| crystal | space group | system | functional | remark | result |
|---|---|---|---|---|---|
| CsTlIrF6 | P312 | - | DFT (r2SCAN) | - | mean Bader charge (Cs) 0.95 e; mean Bader charge (Tl) 0.90 e; mean Bader charge (Ir) 2.15 e; mean Bader charge (F) -0.67 e |
| Ag3OsBr2F6 | C2/m, no. 12 | 189Os Mössbauer spectrum | DFT (r2SCAN) | - | quadrupole coupling (Os) 3.46 mm/s; field gradient Vzz (Os) 4.86 ×10²¹ V/m²; field gradient's asymmetry (Os) 0.86 |
| Ca2CuIrN2 | Pmmm, no. 47 | - | DFT (r2SCAN) | - | daylight through a 10 nm film 53 % |
| palladium sulfite | P2_1/m, no. 11 | at 300 kelvin | r²SCAN+rVV10 | - | frequency below which heat is carried (90%) 164 cm-1 |
| Y2Au | Pnma, no. 62 | - | DFT (r2SCAN) | - | field gradient Vzz (Au) -18.0 ×10²¹ V/m²; field gradient's asymmetry (Au) 0.85; quadrupole coupling size (Au) 239 MHz; highest NQR line (Au) 133 MHz |
| CuNb13O33 | C2/m, no. 12 | W-on-Nb substitution, 4i site at (0.07, 0, 0.73) | r²SCAN with HSE06 band edges | further charges may be stable; By its imaginary polar vibration the perfect crystal would distort at 0 K, and these numbers are for the undistorted form | transition level above valence band (+1/0) 1.97 eV |
| La2WO6 | Pmn2_1, no. 31 | Nb-on-W substitution, 4b position, fractional coordinates 0.17, 0.73, 0.99, optimal growth conditions for forming the defect | r²SCAN with HSE06 band edges | further charges may be stable | formation energy with Fermi level at valence band top (charge -1) 2.47 eV |
| MoCo5Ga4 | P4/mmm, no. 123 | - | r²SCAN+SOC | - | magnetic anisotropy constant 0.29 MJ/m³; magnetic anisotropy energy 0.048 meV per magnetic atom |